First-principles data

* Ru2As3Bi in Pm: r2SCAN meta-GGA Bi-site bond length averaged over the 4 nearest neighbours 2.699 angstrom
* In$_7$GaAs$_4$Bi$_4$ in Pm, #6: r2SCAN meta-GGA Bi-site bond length averaged over the 4 nearest neighbours 2.859 angstrom